formula	system	theory	remark	result
conversion of aqueous [PtCl₃(OH)₃]²⁻ to [PtCl₄(OH)₂]²⁻ and H₂O by H⁺ and Cl⁻ ions	-	PBE0-D3(BJ)/SMD//B3LYP-D4 with no outer waters and a literature proton hydration energy	not checked against measurements, and ωB97M-V/SMD's mean absolute error on binding constants is 8.1 log units	logarithmic equilibrium constant log K at 25 °C 15.8
clean Ru(0001)	N atom (bonded to 2 C and Si, and to Ru of the surface; one of 2 alike) of intact adsorbed SiMe2(NMe2)2, coverage 0.99 per nm²	r2SCAN ΔSCF on r2SCAN+rVV10 geometries	its lab check passed, but had no case like this	N 1s binding energy (referenced to the Fermi level, calibrated to one measured line) 399.73 eV
polar orthorhombic (Pca21) Hf0.5Zr0.5O2 with Ti on 6.25% of the cation sites	clamped to the polar phase's (001) plane at -2% biaxial strain, in its own lowest orientation, one quasi-random Hf15Zr15Ti2O64 cell	PBEsol	not checked against measurements	energy above the polar Pca2_1 film -19.8 meV per formula unit
the gas-phase dissociative ionization e⁻ + AsO(OH) → As(OH) + O⁺ + 2 e⁻	-	PBE0-D3(BJ)//ωB97X-D3(BJ)	not checked against measurements	Eth (thermochemical, 0 K) 19.23 eV
five-coordinate site of α-AlF₃(011̄2)	reaction Al* + 3 F* + 3 Ga(NMe2)3(g) → Al vacancy + Al(NMe2)3(g) + 3 GaF(NMe2)2(g) at a top Al atom (originally bonded to 5 F), 1.92 nm² cell	rev-vdW-DF2//r2SCAN+rVV10	r2SCAN+rVV10 missed its lab check on which materials etch	net reaction energy per atom removed 5.70 eV
pristine RuAl(110)	N atom (bonded to 3 C, and to Ru of the surface) of intact adsorbed NMe3, coverage 1.00 per nm²	r2SCAN ΔSCF on r2SCAN+rVV10 geometries	not checked against measurements	core-level N 1s binding-energy shift (relative to N bonded to 3 C in gaseous NMe3, after adding the adsorbate-free surface's work function) 0.13 eV; initial-state part of the N 1s shift (relative to N bonded to 3 C in gaseous NMe3, after adding the adsorbate-free surface's work function) 2.69 eV; final-state (screening) part of the N 1s shift (relative to N bonded to 3 C in gaseous NMe3, after adding the adsorbate-free surface's work function) -2.56 eV
amorphous InGaZnO4 with 6.9 OH per nm²	C atom (bonded to 3 H and Al; C-Al 1.95 Å) of intact adsorbed AlMe2Cl, coverage 0.86 per nm²	r2SCAN+rVV10	one small patch, and a learned potential made the glass; the surface is metastable, as it has a lower form; a bond of the surface opens	interatomic distance between bonded C and H atoms 1.09 angstrom; vertical distance above the highest heavy atom of the adsorbate-free surface 3.2 angstrom
amorphous form of Ga₂O₃	Ga atom (with a share of the trapped electrons; neighbours O at 1.81, 1.93 and 1.95 Å; nearest metal Ga at 2.42 Å; 1.34 Å from the defect) at an O vacancy (charge 0; the missing O was bonded to 3 Ga; nearest metals Ga at 1.3 Å, Ga at 1.8 Å, Ga at 1.9 Å, Ga at 3.2 Å and Ga at 3.4 Å)	r²SCAN	such values missed their lab check; a learned potential made the glass; includes a lasting rearrangement of the glass	⁷¹Ga quadrupole coupling constant (C_Q) -26.6 MHz; asymmetry parameter η of the electric field gradient tensor 0.34